1. LiZnSnSbO6 (space group R3): r²SCAN+rVV10 calculated band gap 2.39 eV